{"formula": "Fe2O3", "sg": "Pna2_1, No. 33", "case": "at 300 K", "xc": "r2SCAN+U", "cubic forces at classical thermal displacements percent of harmonic": 16, "four phonon percent of heat carrying phonons scattering": 18, "tunnelling percent of conductivity": 21}
{"formula": "AlCr2VO6", "sg": "R3, No. 146", "case": "at 600 K", "xc": "r2SCAN+U", "cubic forces at classical thermal displacements percent of harmonic": 18, "four phonon percent of heat carrying phonons scattering": 5, "tunnelling percent of conductivity": 5}
{"formula": "LaAgO2", "sg": "P6_3/mmc, No. 194", "case": "at 300 K", "xc": "r2SCAN", "cubic forces at classical thermal displacements percent of harmonic": 20, "four phonon percent of heat carrying phonons scattering": 13, "tunnelling percent of conductivity": 1}
{"formula": "BaCaMgP2", "sg": "Cmc2_1, No. 36", "case": "at 600 K", "xc": "r2SCAN+rVV10", "cubic forces at classical thermal displacements percent of harmonic": 24, "four phonon percent of heat carrying phonons scattering": 11, "tunnelling percent of conductivity": 12}
{"formula": "In4GeS3", "sg": "I4/mmm, No. 139", "case": "at 300 K", "xc": "r2SCAN", "cubic forces at classical thermal displacements percent of harmonic": 24, "four phonon percent of heat carrying phonons scattering": 19, "tunnelling percent of conductivity": 13}
{"formula": "K2CaThSe4", "sg": "P2/m, No. 10", "case": "at 300 K", "xc": "r2SCAN+rVV10", "cubic forces at classical thermal displacements percent of harmonic": 20, "four phonon percent of heat carrying phonons scattering": 9, "tunnelling percent of conductivity": 4}
{"formula": "NdCrOSe2", "sg": "C2/m", "case": "at 600 K", "xc": "r2SCAN", "cubic forces at classical thermal displacements percent of harmonic": 22, "four phonon percent of heat carrying phonons scattering": 12, "tunnelling percent of conductivity": 6}
{"formula": "BeGaAlSe4", "sg": "I-4", "case": "at 300 K", "xc": "r2SCAN", "cubic forces at classical thermal displacements percent of harmonic": 16, "four phonon percent of heat carrying phonons scattering": 5, "tunnelling percent of conductivity": 0.00}
{"formula": "Rb2CoSe2", "sg": "Ibam", "case": "at 300 K", "xc": "r2SCAN+rVV10", "cubic forces at classical thermal displacements percent of harmonic": 27, "four phonon percent of heat carrying phonons scattering": 11, "tunnelling percent of conductivity": 10}
{"formula": "BaBe(PO4)F", "sg": "Cc", "case": "at 300 K", "xc": "r2SCAN", "cubic forces at classical thermal displacements percent of harmonic": 14, "four phonon percent of heat carrying phonons scattering": 9, "tunnelling percent of conductivity": 12}
{"formula": "MgCoF6", "sg": "R-3", "case": "at 300 K", "xc": "r2SCAN+U", "cubic forces at classical thermal displacements percent of harmonic": 17, "four phonon percent of heat carrying phonons scattering": 11, "tunnelling percent of conductivity": 4}
{"formula": "BaInAlTe4", "sg": "P4/nbm, No. 125", "case": "at 600 K", "xc": "r2SCAN+rVV10", "cubic forces at classical thermal displacements percent of harmonic": 28, "four phonon percent of heat carrying phonons scattering": 14, "tunnelling percent of conductivity": 10}
{"formula": "Nd4Si2O7Se3", "sg": "I4_1/amd, No. 141", "case": "at 300 K", "xc": "r2SCAN", "cubic forces at classical thermal displacements percent of harmonic": 14, "four phonon percent of heat carrying phonons scattering": 20, "tunnelling percent of conductivity": 29}
{"formula": "Cu3TaTeSe3", "sg": "R3m, No. 160", "case": "at 300 K", "xc": "r2SCAN", "cubic forces at classical thermal displacements percent of harmonic": 20, "four phonon percent of heat carrying phonons scattering": 7, "tunnelling percent of conductivity": 1}
{"formula": "Ca2GaRhO5", "sg": "Cmc2_1, No. 36", "case": "at 600 K", "xc": "r2SCAN", "cubic forces at classical thermal displacements percent of harmonic": 23, "four phonon percent of heat carrying phonons scattering": 14, "tunnelling percent of conductivity": 20}
{"formula": "GaAlSb2", "sg": "R3m, No. 160", "case": "at 300 K", "xc": "r2SCAN+rVV10", "cubic forces at classical thermal displacements percent of harmonic": 17, "four phonon percent of heat carrying phonons scattering": 19, "tunnelling percent of conductivity": 0.00}